{"formula": "single-silanol-terminated (101) surface of α-cristobalite SiO2 with a hydroxyl density of 4.9 nm⁻²", "case": "etch step (*O)2SiF2 + COF2(g) → (*O)SiF3 + *OCOF (COF2 breaking the Si-O back bond; once the site has reacted with 1 HF), 1.63 nm² cell", "xc": "r2SCAN+rVV10", "outward supercell dipole with surface-bound products minus that of the starting surface [e Å]": 0.12}
{"formula": "amorphous InGaZnO4 (cooled at 270 K/ps)", "case": "O atom (bonded to 1 In and 3 Zn; to 2 In and 2 Zn without the defect; 2.92 Å from the defect) at an O vacancy holding one H (charge -1; as H on metal; the missing O was bonded to 1 In, 1 Ga and 1 Zn; nearest metals Zn at 1.5 Å, Ga at 2.0 Å, In at 2.8 Å, In at 3.2 Å and Ga at 3.3 Å)", "xc": "LAK on r2SCAN geometries", "remark": "such values missed their lab check; a learned potential made the glass; it may ionize in a larger cell; metals trap two of the electrons, and in HSE06 such forms are almost never as stable as charge +1", "¹⁷O NMR quadrupolar coupling parameter C_Q [MHz]": 2.88}
{"formula": "β-Si3N4(0001) with 6.0 NH2/nm² and 6.0 NH/nm²", "case": "band of the symmetric N-H stretch of hydrogen-bonded NH2 bonded to Si (one mode per cell) at the reacting site before the step N-MoCl4* + NH3 → N-MoCl3(NH2)* + HCl (earlier: MoCl5 binds at N-H and loses Cl as HCl; one surface proton had also moved), 1.5 nm² cell", "xc": "r2SCAN+rVV10", "remark": "such values missed their lab check in r2SCAN+rVV10; rough for a hydrogen-bonded group", "Morse-corrected vibrational frequency [cm-1]": 3307}
{"formula": "rock-salt MgO", "case": "Ge-for-Mg substitution, neutral", "xc": "PBEsol (partly with r2SCAN force constants) + T-matrix and Boltzmann transport", "remark": "the same calculation in r2SCAN missed its lab check", "k_L (300 K, defect conc. 1e17 cm⁻³) [W m-1 K-1]": 54.2, "lattice thermal conductivity (LTC) with 1 × 10^18 defects/cm^3 at T = 300 K [W m-1 K-1]": 54.0, "lattice thermal conductivity (LTC) with 1 × 10^19 defects/cm^3 at T = 300 K [W m-1 K-1]": 52.0, "lattice thermal conductivity at 300 K for a defect concentration of 1 × 10²⁰ cm⁻³ [W m-1 K-1]": 41.3, "κ_lat(300 K) at a defect concentration of 1×10²¹ cm⁻³ [W m-1 K-1]": 20.5}